Calculated properties

## Nb4MoSi3 [C2/c], Cr substituting for Mo, 1 in 4
r2SCAN results
density of states N(E) averaged over approximately EF ± 0.4 eV: 0.569 states/eV per atom

## Ag7Cu [Fm-3m, cubic], Co-for-Cu substitution, 1 out of 4
HSE06 results
density of states N(E) averaged over approximately EF ± 0.4 eV: 0.231 states/eV per atom
electron spin polarization in an energy window around EF: -2.19 %
total spin moment ms of the cell: 2.053 Bohr magnetons
highest spin magnetic moment among all atomic sites: 2.055 Bohr magnetons

## La2Au4Ga3Sb [P-4m2, tetragonal], As-for-Sb substitution, 1 out of 4
HSE06 results
density of states N(E) averaged over approximately EF ± 0.4 eV: 0.406 states/eV per atom

## SrSiS3 [Pm-3m, cubic]
r2SCAN results
density of states N(E) averaged over approximately EF ± 0.4 eV: 0.366 states/eV per atom

## Sr2Cu3Al6 [P31m, trigonal], neutral Al on the Cu site, 33-site supercell
HSE06 results
density of states N(E) averaged over approximately EF ± 0.4 eV: 0.349 states/eV per atom

## Mo2RuNiSi2 [R3m, rhombohedral]
BEEF-vdW results
density of states N(E) averaged over approximately EF ± 0.4 eV: 0.849 states/eV per atom
electron spin polarization in an energy window around EF: 16.22 %
highest spin magnetic moment among all atomic sites: 0.776 Bohr magnetons

## WAl5 [P6_322, hexagonal], Ir-for-W substitution, 1 out of 8
r2SCAN-L results
density of states N(E) averaged over approximately EF ± 0.4 eV: 0.227 states/eV per atom

## MgYAu2Zn2 [P-3m1], Cd substituting for Zn, 1 in 12
OFR2 results
density of states N(E) averaged over approximately EF ± 0.4 eV: 0.450 states/eV per atom

## fluorite-type platinum dialuminide, As-for-Pt substitution, 1 out of 16
PBEsol results
density of states N(E) averaged over approximately EF ± 0.4 eV: 0.364 states/eV per atom

## TaPtS2Se2 [P3m1]
vdW-DF-cx results
density of states N(E) averaged over approximately EF ± 0.4 eV: 0.308 states/eV per atom

## TaMoS4 [P1, triclinic], neutral S vacancy (site 4 of 4), 36-site supercell
HSE06+D3(BJ) results
density of states N(E) averaged over approximately EF ± 0.4 eV: 0.253 states/eV per atom

## MgMnSn [P4/nmm, tetragonal], Pb-for-Sn substitution, 1 out of 8
r2SCAN+rVV10 results
density of states N(E) averaged over approximately EF ± 0.4 eV: 0.433 states/eV per atom
electron spin polarization in an energy window around EF: -29.60 %
total spin moment ms of the cell: 30.89 Bohr magnetons
highest spin magnetic moment among all atomic sites: 4.067 Bohr magnetons

## Ti3Sn [Pm-3m, cubic], Rh-for-Ti substitution, 1 out of 24
r2SCAN+SOC results
density of states N(E) averaged over approximately EF ± 0.4 eV: 1.328 states/eV per atom

## Ba3NbFe2O9 [P-3m1, trigonal], La-for-Ba substitution (site 2 of 2), La doping level: 16.7%
PBEsol results
remark: doubtful: the cells may differ in a second way, such as a distortion that only some of them made, so their differences needn't come from the stated change
density of states N(E) averaged over approximately EF ± 0.4 eV: 0.226 states/eV per atom
electron spin polarization in an energy window around EF: -80.88 %
total spin moment ms of the cell: 13 Bohr magnetons
highest spin magnetic moment among all atomic sites: 3.411 Bohr magnetons

## PtPdTe3S, sheet
r2SCAN+rVV10 results
density of states N(E) averaged over approximately EF ± 0.4 eV: 0.452 states/eV per atom

## Mg2Ir2Si [C2/m, monoclinic], Au-for-Ir substitution, 1 out of 12
OFR2 results
density of states N(E) averaged over approximately EF ± 0.4 eV: 0.372 states/eV per atom

## NbMo2RuN4 [P3m1, trigonal]
optB88-vdW results
density of states N(E) averaged over approximately EF ± 0.4 eV: 0.491 states/eV per atom

## Sr2Ir3CuGa4 [P-4m2, tetragonal], Ca-for-Sr substitution, Ca doping level: 25%
AM05 results
density of states N(E) averaged over approximately EF ± 0.4 eV: 0.466 states/eV per atom

## Ta3NbP4 [Pmm2, orthorhombic], neutral P vacancy (site 1 of 4), 32-site supercell
HSE12s results
density of states N(E) averaged over approximately EF ± 0.4 eV: 0.228 states/eV per atom

## TiPt6Sn [P4/mmm, tetragonal], Al-for-Sn substitution, 1 out of 4
PBEsol results
density of states N(E) averaged over approximately EF ± 0.4 eV: 0.424 states/eV per atom

## TiPo [P6_3/mmc, hexagonal], (11-20) face, 9.3 Å thick layer
r2SCAN+D3(BJ)+SOC results
density of states N(E) averaged over approximately EF ± 0.4 eV: 1.155 states/eV per atom

## CoCuAl4 [P3m1, trigonal], Si-for-Al substitution (next to 9 Al and 3 Cu), 1 out of 16
r2SCAN+rVV10 results
density of states N(E) averaged over approximately EF ± 0.4 eV: 0.411 states/eV per atom
electron spin polarization in an energy window around EF: -22.04 %
total spin moment ms of the cell: 3.725 Bohr magnetons
highest spin magnetic moment among all atomic sites: 1.069 Bohr magnetons

## V7Pt [I4/mmm, tetragonal], W-for-vanadium substitution (next to 4 Pt and 10 V), 1 out of 28
HISS results
density of states N(E) averaged over approximately EF ± 0.4 eV: 0.530 states/eV per atom

## Y4ScSe7 [Cm, monoclinic], neutral Y vacancy (site 2 of 4), 36-site supercell
LDA results
density of states N(E) averaged over approximately EF ± 0.4 eV: 0.025 states/eV per atom